DFT results

With r2SCAN with HSE06 band edges, we obtain for an Y dopant on a Ti site in rutile (TiO2) (optimal growth conditions for doping, Y at -8.54 eV and Ti at -7.76 eV on a chemical-potential scale where the pure elements are 0) (remark: not checked against measurements) a formation energy (charge +1, Fermi level at VBM) of 2.37 eV, a formation energy (charge -1, Fermi level at VBM) of 3.23 eV and a formation energy with the Fermi level at midgap of 1.54 eV.

Calculations on a 4-layer-thick MoSe2 nanosheet with AbA-CaC-BcB-CbC stacking order (stacking sequence read from the bottom up, capital letters denote anions) with rev-vdW-DF2 with spin-orbit coupling (remark: not checked against measurements) yield a fraction of the CBM probability density in layer 1 from the bottom of 6 %, a fraction of the CBM probability density in layer 2 from the bottom of 25 %, a fraction of the CBM probability density in layer 3 from the bottom of 47 % and a fraction of the CBM probability density in layer 4 from the bottom of 22 %.

Calculations on Mo((CH3)3CN)* → Mo* + (CH3)3CN* on Mo(111) with RPBE//rev-vdW-DF2 (remark: this method puts whole depositions too far uphill) yield a ΔrE for separately adsorbed species of 0.47 eV.

Calculations on the gas-phase ion-pair formation e⁻ + SeH(iPr) → Se(iPr)⁺ + H⁻ + e⁻ with PBE0-D3(BJ)//ωB97X-D3(BJ) (remark: not checked against measurements) yield a thermodynamic threshold energy at 0 K of 11.01 eV.